Within DFT-PBEsol, Mg3Zn2Se5 in C2/m, No. 12 is found to have a density of 5.096 g/cm³, a mean distance to the nearest neighbour of 2.662 Å, a lattice constant a of 12.62 Å, a lattice constant b of 3.807 Å, a lattice constant c of 9.326 Å and a β of the conventional cell of 119.4 °.